Computed values

formula & symmetry & method & remark & ΔH$_{mix}$ relative to Ca$_{2}$MgS$_{3}$ (Immm) and Ca$_{2}$MgTe$_{3}$ (Immm) [meV per atom] \\
\hline
Ca$_{2}$MgTe$_{2}$S & Immm, no. 71 & r2SCAN meta-GGA & doubtful: the cell and its end members may not have kept one structure & 43.79 \\